According to r2SCAN with independent particles and HSE06's gap, TmMn2O5 (Pbam, No. 55) (gap: HSE06, wavelength: 365, thickness: 500) has a difference in optical absorption threshold between polarizations of 0.14 eV, an absorption coefficient at 365 nm of 4.73 per μm, a theoretical maximum solar cell efficiency for a film 500 nm thick of 4.0 %, a high-frequency dielectric constant ε_∞ in the independent-particle approximation of 5.23 and an Abbe number (ν_d) of 14.8.
At the r2SCAN with independent particles and HSE06's gap level, TiSn2O4 (P4_2/mbc, No. 135) (gap: HSE06, wavelength: 589, thickness: 500) shows a difference in optical absorption threshold between polarizations of 0.57 eV, an absorption coefficient at 589 nm of 1.46 per μm, a theoretical maximum solar cell efficiency for a film 500 nm thick of 17.8 % and a high-frequency dielectric constant ε_∞ in the independent-particle approximation of 6.00.
According to r2SCAN+rVV10 with independent particles and HSE06's gap, stannite Cu2ZnSiTe4 (I-42m, No. 121) has a difference in optical absorption threshold between polarizations of 0.08 eV, a high-frequency dielectric constant ε_∞ in the independent-particle approximation of 9.97, a theoretical maximum solar cell efficiency for a film 500 nm thick of 26.5 % and an absorption coefficient at 589 nm of 17.46 per μm.